Simulation summary

According to rVV10, a Sn dopant on a Ti site (Sn<sub>Ti</sub>) in TiBr<sub>2</sub>I (Cmcm, orthorhombic) (1/8 substitution) (remark: doubtful) has a density of states within about 0.4 eV of the Fermi level of 0.805 states/eV per atom and a net spin moment of the cell of 1.906 μB.